Calculated properties

The (110) surface of IrPtSi (F-43m) (9.9 Å film) was studied in r²SCAN+D3(BJ)-ATM, where its density of states within about 0.2 eV of the Fermi level equals 0.406 states/eV per atom. The (010) surface of VMo2 (Cmcm) (6.5 Å film) was studied in HSE (remark: doubtful: the k-mesh, or the interpolation on it, may be too coarse), where its density of states within about 0.2 eV of the Fermi level equals 0.777 states/eV per atom. The (001) surface of Nb2RhAu2 (Immm) (14.3 Å film) was studied in r²SCAN, where its density of states within about 0.2 eV of the Fermi level equals 0.899 states/eV per atom. A (100) film of Sc2Se (about 7 Å thick, with Ag for the outermost Sc) was studied in GGA-PBEsol, where its density of states within about 0.2 eV of the Fermi level equals 0.641 states/eV per atom. The (110) face of Ag2TiHf (P4mm, no. 99) (9.4 Å thick film) was studied in r²SCAN+SOC, where its density of states within about 0.2 eV of the Fermi level equals 0.767 states/eV per atom. In4AlAs3Sb2 (R3m) was studied in r²SCAN, where its density of states within about 0.2 eV of the Fermi level equals 0.030 states/eV per atom. Within r²SCAN, the (001) surface of TiPt2Zn2 (C2/m) (13.3 Å film) is found to have a density of states within about 0.2 eV of the Fermi level of 0.375 states/eV per atom. Within r²SCAN, the (001) face of ZrHfN2 (Pmmn, no. 59) (16.3 Å thick film) is found to have a density of states within about 0.2 eV of the Fermi level of 0.304 states/eV per atom. ScNbB3 (Cmcm) was studied in HSE, where its density of states within about 0.2 eV of the Fermi level equals 0.239 states/eV per atom. Within HSE, a (10-10) surface slab of platinum (thickness t ≈ 10 Å) is found to have a density of states within about 0.2 eV of the Fermi level of 0.962 states/eV per atom. Within r²SCAN, the (101) face of CuAuPt4 (P4/mmm, no. 123) (10.7 Å thick film) is found to have a density of states within about 0.2 eV of the Fermi level of 1.061 states/eV per atom. Within r²SCAN-L, CaRh2Ge2 (I4/mmm) is found to have a density of states within about 0.2 eV of the Fermi level of 0.315 states/eV per atom.